DFT-PBE predicts that the (100) face of Mo₅Ti in P2/m (10.9 Å slab) (remark: doubtful: it includes the strain energy of another functional's geometry) has a surface energy of 3.19 J/m².
DFT-PBE gives the (110) face of B2 cesium iodide (12.7 Å slab) (remark: doubtful: it includes the strain energy of another functional's geometry) a surface energy of 0.09 J/m².
DFT-PBEsol gives the (001) face of bismuth antimonide in P2/m (6.4 Å slab) a surface energy of 0.27 J/m².
PBE+D3 gives the (110) surface of AgCuZn2 in P4/mmm (8.5 Å film) (remark: doubtful: it includes the strain energy of another functional's geometry) a surface energy of 1.61 J/m².
DFT-PBEsol predicts that the (110) face of Pb₄TeSSe₂ in P4mm (6.1 Å slab) has a surface energy of 0.16 J/m².
DFT-PBEsol gives the (11-20) face of ZnCdSeTe in R3m (8.6 Å slab) a surface energy of 0.32 J/m².
SevenNet-0 (machine-learned potential) predicts that the (100) face of Ti₂GeSi₃ in C2 (4.2 Å slab) has a surface energy of 1.12 J/m².
PBE+D3 predicts that the (0001) face of GaInO₃ in R-3 (4.7 Å slab) (remark: doubtful: it includes the strain energy of another functional's geometry) has a surface energy of 1.49 J/m².
MACE-MPA-0 (machine-learned potential) predicts that the (11-20) face of AlScY₂O₆ in R-3 (8.2 Å slab) has a surface energy of 1.04 J/m².
Buckingham (force field) predicts that the (10-11) surface of TiO2 in P3221 (7.8 Å film) has a surface energy of 0.36 J/m². Experiment gives TiO2 (rutile, P42/mnm) a mean surface energy of 2.2 J/m² (surface enthalpy).
DFT-PBE gives the (010) face of LiNaS₂ in C2/m (6.9 Å slab) (remark: doubtful: it includes the strain energy of another functional's geometry) a surface energy of 0.40 J/m².
CHGNet 0.3.0 (machine-learned potential) predicts that the (100) face of Fe₂BaP₂O₈ in P-1 (4.0 Å slab) (remark: doubtful) has a surface energy of 0.34 J/m².
PET-OMat-S (machine-learned potential) predicts that the (11-20) surface of TiMoN in P3m1 (4.5 Å film) has a surface energy of 2.54 J/m².
PET-OMAD-S (machine-learned potential) predicts that the (11-20) face of NbZrCN in P3m1 (9.4 Å slab) has a surface energy of 3.04 J/m².
DFT-PBE gives the (100) surface of η2-AlCu in C2/m (15.9 Å film) a surface energy of 1.48 J/m².
PET-OMat-S (machine-learned potential) gives the (11-20) face of NbZrN₂ in P-6m2 (6.1 Å slab) a surface energy of 2.10 J/m².
DFT-PBE gives the (100) face of NiCoFe in Imm2 (6.2 Å slab) a surface energy of 2.28 J/m².
DFT-r2SCAN gives the (010) face of tantalum pentoxide in Cmmm (13.0 Å slab) a surface energy of 0.79 J/m².
DFT-PBEsol gives the (100) face of MnP-type tungsten phosphide in Pnma (11.4 Å slab) (remark: doubtful: it includes the strain energy of another functional's geometry) a surface energy of 2.52 J/m².
DFT-PBEsol gives the (010) face of GeSiO₄ in Cmmm (12.3 Å slab) a surface energy of 1.10 J/m².
DFT (LDA) gives the (001) surface of RuSbS in P21/c (11.5 Å film) (remark: doubtful: it includes the strain energy of another functional's geometry) a surface energy of 1.39 J/m².
DFT-PBEsol predicts that the (001) face of tetragonal scheelite bismuth vanadate (11.6 Å slab) has a surface energy of 0.40 J/m².
r2SCAN+D3(BJ) gives the (110) face of antifluorite magnesium silicide (9.0 Å slab) (remark: doubtful: it includes the strain energy of another functional's geometry) a surface energy of 1.04 J/m².
DFT-PBE gives the (010) face of Mo₂WTa in Cmm2 (9.1 Å slab) a surface energy of 2.82 J/m².
DFT-PBE gives the (11-20) face of Sc₂SeTe₂ in P-6m2 (4.4 Å slab) a surface energy of 0.46 J/m².
DFT-PBE predicts that the (010) face of Lu₂RbCsSe₄ in C2/m (8.4 Å slab) has a surface energy of 0.39 J/m².
PET-MAD-S 1.6 (machine-learned potential) predicts that the (11-20) surface of ZnSiN2 in P3m1 (6.2 Å film) has a surface energy of 1.23 J/m².
WC gives the (10-10) face of Co₂FeSi₆ in P-3m1 (13.0 Å slab) (remark: doubtful: it includes the strain energy of another functional's geometry) a surface energy of 2.15 J/m².
DFT-PBEsol predicts that the (11-20) face of ZnCdTe₂ in P3m1 (8.8 Å slab) has a surface energy of 0.23 J/m².
DFT-PBE predicts that the (001) face of titanium monoboride in Pnma (6.9 Å slab) has a surface energy of 3.09 J/m².
DFT-PBEsol predicts that the (010) face of SnMgO₂ in P2₁/m (5.3 Å slab) has a surface energy of 0.87 J/m².
WC predicts that the (110) face of body-centered cubic tungsten (6.7 Å slab) (remark: doubtful: it includes the strain energy of another functional's geometry) has a surface energy of 3.60 J/m². When W (Im-3m) is measured, the mean surface energy is 2.8 J/m² (crystal-vapor).